Simulation summary

* wurtzite AlN (P63mc), Si on Al's site next to Zr on Al's site, charge 0, spin 1, about C1 symmetry, nucleus: Al with 4 N at 1.89 to 1.94 Å, 2.8 Å from the atom with the most spin: r2SCAN on HSE06 geometries (remark: the isotropic part lacks core polarization) isotropic ²⁷Al HFCC -1.46 MHz, ²⁷Al anisotropic hyperfine constant b (A∥ = a + 2b) 2.12 MHz
* corundum (aluminum(III) oxide), Pd replacing Al, charge -1, spin 1, about C3 symmetry, nucleus: Al with 6 O at 1.79 to 2.01 Å, 3.22 Å from the atom with the most spin, mean of 3 alike: PBEsol on HSE06 geometries (remark: the isotropic part lacks core polarization) isotropic ²⁷Al HFCC -1.39 MHz, ²⁷Al anisotropic hyperfine constant b (A∥ = a + 2b) 0.42 MHz
* 4H-carborundum, B replacing C neighboring Al replacing Si, 4H polytype, charge +1, spin 1/2, on the hexagonal site of Si and the quasi-cubic site of C, about Cs symmetry, nucleus: Al with 3 C at 1.93 Å and 1 B at 2.38 Å, part of the defect, 2.38 Å from the atom with the most spin: hybrid DFT (HSE06) (remark: this charge is never the stable one; probably depends on the cell's size; the isotropic part lacks core polarization) isotropic ²⁷Al HFCC -10.9 MHz, ²⁷Al anisotropic hyperfine constant b (A∥ = a + 2b) 0.84 MHz